Calculated properties

formula, space group, case, theory, remark, result, experimental value
BN, P6_3/mmc, "+2% (0001) biaxial strain, out-of-plane dimension fixed", rVV10, -, lowest optical phonon at the zone centre (negative if imaginary) 35.64 cm⁻¹, -
Hf2PbSrO6, P4/mmm, -, DFT (PBEsol), -, lowest optical phonon at the zone centre (negative if imaginary) -99.04 cm⁻¹, -
SrBr2, P4_2/mnm, at the lattice parameters of CaBr2, DFT (r2SCAN), -, lowest optical phonon at the zone centre (negative if imaginary) -46.53 cm⁻¹, -
ordered Hg0.5Zn0.5Te, P-4m2, uniaxial [110] strain of -0.75%, Stillinger-Weber (force field), -, lowest optical phonon at the zone centre (negative if imaginary) 63.89 cm⁻¹, -
Ge3Si, P-6m2, +1.5% uniaxial strain along [0001], GFN1-xTB (tight binding), -, lowest optical phonon at the zone centre (negative if imaginary) 45.70 cm⁻¹, -
Cu2SiO4, I4_1/amd, -, MACE-MPA-0 (machine-learned potential), doubtful: it relaxed to a cell whose proportions differ from the given one's by over 8%, lowest optical phonon at the zone centre (negative if imaginary) 101.0 cm⁻¹, -
hexagonal close-packed Mg, -, "+3% (10-10) biaxial strain, out-of-plane dimension fixed", DFT (PBE), -, lowest optical phonon at the zone centre (negative if imaginary) 136.7 cm⁻¹, -
In5Ga3Se6S2, P3m1, -, PET-MAD-S 1.6+D3(BJ) (machine-learned potential), -, lowest optical phonon at the zone centre (negative if imaginary) 12.68 cm⁻¹, -
Al3P2Sb, P3m1, -, DFT (PBE), -, lowest optical phonon at the zone centre (negative if imaginary) 61.87 cm⁻¹, -
ReWS3Te, P3m1, -, PBE+D3(BJ), -, lowest optical phonon at the zone centre (negative if imaginary) 24.61 cm⁻¹, -
MnFeIr3Ni3, P-4m2, -, PET-OMat-S (machine-learned potential), -, lowest optical phonon at the zone centre (negative if imaginary) 99.82 cm⁻¹, -
Cu3Sb2P4, P-43m, -, MACE-MPA-0 (machine-learned potential), -, lowest optical phonon at the zone centre (negative if imaginary) 43.84 cm⁻¹, -
TiMoN2, P-6m2, at 3 GPa, PET-OMat-S (machine-learned potential), -, lowest optical phonon at the zone centre (negative if imaginary) 242.2 cm⁻¹, -
Sc2Sn2SeTe4, Cm, -, PET-MAD-S 1.6 (machine-learned potential), -, lowest optical phonon at the zone centre (negative if imaginary) 14.17 cm⁻¹, -
zincblende Si0.5Ge0.5, F-43m, +3.6% (110) biaxial strain, Tersoff (force field), -, lowest optical phonon at the zone centre (negative if imaginary) 404.2 cm⁻¹, -
TiSiO4, Cmmm, -, LDA+U, -, lowest optical phonon at the zone centre (negative if imaginary) 159.8 cm⁻¹, -
ZnAl3, Pm-3m, -, SevenNet-l3i5 (machine-learned potential), -, lowest optical phonon at the zone centre (negative if imaginary) 81.73 cm⁻¹, -
SnHfSiGeO8, I-4m2, -, MACE-MPA-0 (machine-learned potential), -, lowest optical phonon at the zone centre (negative if imaginary) 102.2 cm⁻¹, -
BSbO4, I-4, -, SevenNet-0+D3(BJ) (machine-learned potential), -, lowest optical phonon at the zone centre (negative if imaginary) 156.3 cm⁻¹, -
CoPdSi2, Pmc2_1, -, PET-OMat-S (machine-learned potential), -, lowest optical phonon at the zone centre (negative if imaginary) 114.1 cm⁻¹, -
HfSiO4, Cmmm, +1.2% (100) biaxial strain, DFT (PBE), -, lowest optical phonon at the zone centre (negative if imaginary) 143.9 cm⁻¹; mean electronic relative permittivity 4.309; long-wavelength refractive index (mean over directions) 2.076, unstrained HfSiO4 (phase not stated): electronic permittivity = 3.8
InGaO3, P63/mmc, -, DFT (PBE), -, lowest optical phonon at the zone centre (negative if imaginary) 80.56 cm⁻¹; mean electronic relative permittivity 4.657; long-wavelength refractive index (mean over directions) 2.158, -
Hf2CGe, Imm2, -, MACE-MPA-0 (machine-learned potential), -, lowest optical phonon at the zone centre (negative if imaginary) 76.67 cm⁻¹, -
LaAg3Si2, P6/mmm, -, MACE-MPA-0 (machine-learned potential), -, lowest optical phonon at the zone centre (negative if imaginary) 51.28 cm⁻¹, -